Calculated properties

r²SCAN on HSE06 geometries run on monoclinic HfO2 [P21/c], F on O's site next to interstitial F, charge -1, spin 1/2, on the O site with 3 Hf at a mean 2.08 Å, about C1 symmetry, nucleus: Hf with 7 O at 2.04 to 2.21 Å, 4.06 Å from the atom with the most spin finished: spin-up minus spin-down electron count in the atom's Voronoi cell = 0.021 electrons
PBEsol on rescaled r²SCAN geometries run on iridium [#225], hydrogen in an interstitial position (H_i), ground-state site, H source gas: H2 finished: heat of solution without zero-point correction = 0.85 eV, solution energy including r2SCAN zero-point energy = 0.81 eV
ωB97X-D3(BJ) run on the transition state of the gas-phase oxidative addition Ir(CH2CHCH2)(CO)2 + NH3 → IrH(CH2CHCH2)(NH2)(CO)2, singlet path finished: bond-breaking N···H distance = 1.48 Å, bond order (Mayer) of the N–H bond undergoing cleavage = 0.39, d(Ir–N) of the forming bond = 2.15 Å, Mayer bond order of the forming Ir-N bond = 0.50, d(Ir–H) of the forming bond = 1.64 Å, Mayer bond order of the forming Ir-H bond = 0.59
ωB97M-V//ωB97X-D3(BJ) run on gas-phase dissociative ionization e⁻ + SnMeCl2 → SnMeCl + Cl⁺ + 2 e⁻ (remark: not checked against measurements) finished: thermodynamic energy threshold E_thr at 0 K = 15.50 eV
r²SCAN+rVV10 run on Si0.5Ge0.5(100)-(2×1):H (one H per dimer atom), etch step (*Ge)(*GeH)(*Si)SiH + HCl(g) → (*Ge)(*GeH)SiHCl + *SiH (HCl breaking the Si-Si back bond), Si site, nearest neighbors before the step: H 1.49 Å, Si 2.36 Å, Ge 2.40 Å, Ge 2.45 Å, bond broken: 2.36 Å, cell area: 1.22 nm² (remark: one random arrangement of the alloy) finished: length of the newly formed Si–Cl bond in the product = 2.07 Å, length of the newly formed Si–H bond in the product = 1.49 Å
ωB97M-V without VV10//ωB97X-D3(BJ) run on gaseous Mo(MeCp)(CO)(NO), name: carbonyl(methylcyclopentadienyl)(nitrosyl)molybdenum finished: μ = 3.95 D
RPBE on rescaled r²SCAN geometries run on elemental ruthenium [#194], freestanding 0.41-nm-thick (11-20)-oriented thin film, 3-atomic-layer-thick film (remark: not checked against measurements) finished: energy per atom relative to the bulk crystal at 0 K = 1.218 eV/atom, (E − E_bulk)/A at 0 K (A the nominal surface area) = 2.87 J m-2
r²SCAN run on carbon [#227], nitrogen–nitrogen defect pair (N_C–N_C), most stable geometry for each charge state finished: algebraically smallest eigenvalue of P_ij, the elastic dipole tensor, in the 0 charge state (positive if the crystal expands) = -8.1 eV, P_2 (q = 0), elastic dipole tensor eigenvalue with P_1 ≤ P_2 ≤ P_3 (positive for expansion) = -8.1 eV, maximum eigenvalue of the elastic dipole tensor P_ij for q = 0 (positive = expansive) = 28.2 eV
ωB97M-V/SMD//B3LYP-D4 run on aqueous reaction of H2O2 with GeH2(OH)-GeH3 (a model cluster for germanium) that oxidizes the Ge–Ge bond, 1 M etchant, +3 explicit H2O, multi-step oxidation (remark: this method missed its lab check; ωB97M-V's barriers for Ge and SiGe are far above those from measured etch rates) finished: gas-phase electronic energy term in the Gibbs free energy barrier ΔG‡ at 25 °C = 68.6 kJ mol⁻¹, continuum solvation contribution to the Gibbs energy of activation at 25 °C = 29.7 kJ mol⁻¹, zero-point energy contribution to the Gibbs free energy of activation at 25 °C = 0.5 kJ mol⁻¹, thermal enthalpy contribution to ΔG‡ at 25 °C = 1.2 kJ mol⁻¹, entropic contribution (−TΔS‡) to the Gibbs free energy of activation at 25 °C = 48.4 kJ mol⁻¹
harmonic transition-state theory on optB88-vdW//rev-vdW-DF2 run on Al(CH3)F* → AlF* + CH3* on Al-terminated RuAl(100) (remark: the same calculation in rev-vdW-DF2 missed its lab check on barriers) finished: base-10 logarithm of the forward reaction rate constant in s⁻¹ at 200 °C = 7.0, base-10 logarithm of the forward reaction rate constant in s⁻¹ at 300 °C = 8.0, base-10 logarithm of the forward reaction rate constant in s⁻¹ at 400 °C = 8.7, 300 °C reverse rate constant per site at unit coverages, log10(k/s⁻¹) = 10.6
DD-RSH-CAM run on 4H-carborundum, cadmium on the silicon site (Cd_Si), substitutional site 2b, coordination number 4 with C ligands, mean bond length at the site 1.89 Å finished: zero-phonon line energy E_ZPL for capture of an electron by the defect with charge -1 = 1.76 eV, lattice reorganization energy λ (e⁻ capture, initial q = -1) = 0.35 eV, mean phonon energy of the q → q − 1 electron-capture transition with q = -1 = 82 meV, Huang–Rhys factor (lower bound) for electron capture in the -1 charge state = 4.3, classical nonradiative multiphonon (NMP) barrier for electron capture in charge state -1 = 1.39 eV, peak emission energy E_em for electron capture at charge -1 (if radiative) = 1.40 eV
rev-vdW-DF2//r²SCAN+rVV10 run on initially bare Ge(100), with buckled dimers (p(2×2)), after adsorbing 4.7 H per nm², reaction 1/2 H2(g) → H(surface), 1.28 nm² cell (remark: r2SCAN+rVV10 missed its lab check on metals) finished: mean energy of reaction for building up this coverage from zero = -0.44 eV, average reaction energy from 3.1 per nm² to this coverage = -0.48 eV
transition-state theory on rev-vdW-DF2//r²SCAN+rVV10 run on amorphous SiO2 with 4.1 OH per nm² plus the O-MoCl4* groups left by O-H* + MoCl5 → O-MoCl4* + HCl, reaction MoCl4* + H2 → MoHCl3* + HCl, 1.45 nm² supercell, gas pressure 10 Pa (remark: not checked against measurements; from a constrained structure, not a true saddle; one patch of a glass that a learned potential made; the precursor's own reaction is doubtful; the slab has a lower form; with estimated vibrations) finished: log10(r_net / s⁻¹) per site at 150 °C, competing reactions neglected = -7.6, log10(r_net / s⁻¹) per site at 250 °C, competing reactions neglected = -5.3, log10(r_net / s⁻¹) per site at 350 °C, competing reactions neglected = -3.8, log10(r_net / s⁻¹) per site at 450 °C, competing reactions neglected = -2.7
TASK run on H_i close to the Si(001)–Si4O5N2 boundary, depth of 1.9 Å in amorphous Si4O5N2 from interface 2, 1 N neighbor(s) in charge state +1, 1 Si neighbor(s) in charge state -1 (remark: one site in one model; a metastable level in HSE06; its depth differs with its charge; the same calculation in HSE06 missed its lab check) finished: E_t − E_v (0/-1), Si = 0.61 eV
harmonic transition-state theory on r²SCAN+rVV10//rev-vdW-DF2 run on reaction Rh(cod)(Cp)* → Rh(cyclo[CH2CH2CHCHCH2CHCHCH])(Cp)* + H* on Rh(111) precovered with 1.3 (Cp) per nm², 1.57 nm² cell, cod: 1,5-cyclooctadiene (remark: the same calculation in rev-vdW-DF2 missed its lab check on clean surfaces' barriers; any barrier to entering the layer is left out; the slab's lower magnetic state isn't used; may be too fast, as any rise to the separated fragments isn't counted) finished: log10 γ (reaction probability per gas-phase collision with the surface, no blocking by the layer, 300 °C) = 0.0
ωB97X-D3(BJ) run on gaseous B(vinyl)Cl2⁺, doublet, cation of: dichloro(vinyl)borane finished: distance between the central B atom and a coordinating C atom = 1.592 Å, shortest distance from the central boron atom to a ligand chlorine atom = 1.692 Å, longest B(center)–Cl(ligand) distance = 1.722 Å, smallest angle between B–C and B–Cl bonds at the same B atom = 107 °, largest carbon–boron–chlorine bond angle = 124 °, Cl–B–Cl valence angle = 129 °
DFT-LDA run on antipolar orthorhombic (Pbca) ZrO2 with La on 6.25% of the cation sites and compensating vacancies on 1.56% of the O sites, stress-free, one quasi-random Zr30La2O63 cell (remark: not checked against measurements) finished: smallest pseudocubic lattice constant = 5.015 Å, intermediate pseudo-cubic cell parameter = 5.075 Å, longest cell edge in the pseudocubic setting = 5.235 Å
r²SCAN run on titanium monoaluminide [#123], freestanding 0.23-nm-thick (111)-oriented thin film, 1 monolayer, T = 300 K, current in the [11-2] direction, Miller indices based on the 4-atom cell (remark: not checked against measurements; magnetic here, unlike the bulk, perhaps spuriously) finished: ballistic conductance per width G/W at -0.2 eV relative to the Fermi level = 2.66 G₀/nm, ballistic conductance per width G/W at -0.1 eV relative to the Fermi level = 2.17 G₀/nm, ballistic conductance per width G/W at +0.1 eV relative to the Fermi level = 1.66 G₀/nm, ballistic conductance per width G/W at +0.2 eV relative to the Fermi level = 1.93 G₀/nm
r²SCAN run on boron nitride [#216], under (111)[1-10] shear, all other stress components relaxed finished: shortest interatomic distance d(B–N) at the highest stress for pairs that were neighbours before straining = 1.49 Å, longest B-N distance at maximum stress among pairs that are neighbours in the undeformed lattice = 1.69 Å
r²SCAN+rVV10//rev-vdW-DF2 run on H–H bond cleavage (H2* → 2 H*) on Mo(110) at a Cp precoverage of 2.3 per nm², in-plane cell area 1.75 nm² (remark: the same calculation in rev-vdW-DF2 missed its lab check on clean surfaces' barriers; the clean surface's value is doubtful; the clean surface's cell may differ in width) finished: change in transition-state energy from the clean surface, with both energies relative to the gas = -0.07 eV
LDA on PBEsol geometries run on scandium trialuminide [#221], randomly distributed Al vacancies, 2.9 defects per 100 lattice sites, i.e. 4% of the Al sublattice finished: density of states at the Fermi level = 0.33 states/(eV atom)
r²SCAN molecular dynamics run on pristine Pt(111), one impact of a neutral 6.8 eV Xe atom, approach at 45° from perpendicular, extrapolated incoming path passing two first-layer Pt atoms at 1.71 and 0.47 Å, target temperature 0 K, depth increasing inward from the highest host atom (remark: one trajectory, not a mean) finished: kinetic energy (KE) of the substrate atoms at a simulation time of 112.7 fs = 0.33 eV, kinetic energy (KE) of the substrate atoms at a simulation time of 134.2 fs = 1.10 eV, kinetic energy (KE) of the substrate atoms at a simulation time of 188.1 fs = 0.98 eV, kinetic energy (KE) of the substrate atoms at a simulation time of 238.8 fs = 0.72 eV, kinetic energy (KE) of the substrate atoms at a simulation time of 289 fs = 0.92 eV, kinetic energy (KE) of the substrate atoms at a simulation time of 339.5 fs = 1.16 eV
RPBE//rev-vdW-DF2 run on dinickel silicide [#62], (102) face, outer planes as cut: Ni/Si/Si/Si at depths of 0.0/0.2/0.3/0.4 Å, axes: 5.0 × 3.7 × 7.0 Å (remark: not checked against measurements) finished: surface formation energy (at mid-range chemical potentials) = 1.70 J m-2
ωB97M-V//ωB97X-D3(BJ) run on reaction TaCl5(g) + SiH4(g) → Ta(SiH3)Cl4(g) + HCl(g) (remark: not checked against measurements) finished: enthalpic barrier at 298 K from infinitely separated reactants along the singlet reaction path = 146.1 kJ mol⁻¹